| crystal | case | theory | remark | segregation energy from a substitutional site in bulk Rh (negative if bound) (most stable site) [eV] |
|---|---|---|---|---|
| Ru segregated at the Σ5 (310)[001] symmetric tilt grain boundary in fcc Rh | one segregated atom for every 0.91 nm² of boundary | RPBE | the same calculation in r2SCAN missed its lab check | -0.08 |